Simulation summary

* hydroxylated wurtzite ZnO(0001), with 5.6 bridging OH per nm², reaction O-H* + Ta(NMe2)5 → O-Ta(NMe2)4* + HNMe2 (first ligand exchange), 1.08 nm² cell: r²SCAN+rVV10 (remark: the polar slab has an unscreened field) change in activation energy on including ZPE, with the adsorbed state as the initial state -0.10 eV, zero-point vibrational energy (ZPVE) correction to the TS energy, relative to the separated reactants -0.06 eV, ZPE correction to the adsorption energy of the unreacted adsorbed state 0.04 eV, zero-point vibrational energy (ZPVE) correction to the reaction energy between separated reactants and separated products 0.09 eV
* quartz (silicon dioxide) (P3221, trigonal), aluminum–lithium complex (Al(Si)–Li(i)), charge +1, spin 1/2, about C1 symmetry, nucleus: Si with 4 O at 1.60 to 1.64 Å, 3.85 Å from the atom with the most spin: DFT-HSE06 (remark: HSE06, which gave the structure, may spread the hole too far) net spin within the atom's Voronoi cell -0.001 electrons, site-projected net spin of s character (PAW sphere) -0.001 electrons, PAW-sphere p spin population of the atom -0.001 electrons, d-orbital spin population in the atom's PAW sphere 0.001 electrons
* NiSi (nickel monosilicide) (Pnma, orthorhombic), free-standing wire, 1.51 nm across and running along [001],, modeled as a periodic Ni42Si42 cell of 84 atoms: PBEsol on rescaled r²SCAN geometries (remark: partly reconstructed from the ideal cut) N(E_F) 0.366 states/(eV atom)
* Ni(CH2CHCH2)2(ads) → Ni(CH2CHCH2)(CH2CCH2)(ads) + H(ads) on Ni-terminated δ-Ni2Si(100) (axes b < a < c), I-precovered at 4.8 nm⁻², surface cell area 1.05 nm²: RPBE//rev-vdW-DF2 (remark: the barrier may be too high, as the path starts above the reactants' lowest state; the layer rearranges into a higher form than its reference, and a lower one may exist; it binds differently on the clean surface) change in transition-state energy from the clean surface, with both energies relative to the gas 3.45 eV
* amorphous indium gallium zinc oxide with an atomic ratio of In:Ga:Zn = 5:1:6, O atom (bonded to 1 In and 2 Zn at 1.94 to 2.12 Å), melt-quench model no. 7, without defects: HSE06 on r²SCAN geometries (remark: such values missed their lab check; a learned potential made the glass; the sign means little, as η is near 1) ¹⁷O QCC (C_Q) 3.82 MHz
* gaseous ZnEt(OMe), name: ethyl(methoxo)zinc: G0W0@ωB97X-D3(BJ)//ωB97X-D3(BJ) (remark: not checked against measurements) negative of the energy of occupied level 8 relative to vacuum, counted from the highest, degenerate levels grouped 14.9 eV, negative of the energy of occupied level 9 relative to vacuum, counted from the highest, degenerate levels grouped 15.2 eV, negative of the energy of occupied level 10 relative to vacuum, counted from the highest, degenerate levels grouped 17.0 eV, negative of the energy of occupied level 11 relative to vacuum, counted from the highest, degenerate levels grouped 17.1 eV, negative of the energy of occupied level 12 relative to vacuum, counted from the highest, degenerate levels grouped 17.1 eV, negative of the energy of occupied level 13 relative to vacuum, counted from the highest, degenerate levels grouped 20.2 eV
* amorphous GaZnO_x (Ga/Zn = 1/1), Zn atom (with a share of the trapped electrons; neighbours O at 1.92, 2.05 and 2.29 Å; nearest metal Ga at 2.33 Å; 4.18 Å from the defect) at interstitial H (charge -1; as a hydroxyl; nearest metals Zn at 2.4 Å, Zn at 2.4 Å, Zn at 2.5 Å, Zn at 2.6 Å and Ga at 2.7 Å): DFT-r2SCAN (remark: a learned potential made the glass; metals trap two of the electrons; includes a lasting rearrangement of the glass) sphere-projected s population difference for the same atom (defective minus defect-free) 0.10
* the reaction AlCl3F* → AlCl2F* + Cl* on Al/Ru-terminated RuAl(110): RPBE//rev-vdW-DF2 (remark: this method puts whole depositions too far uphill) surface reaction energy ΔE, each adsorbate in its own cell -0.27 eV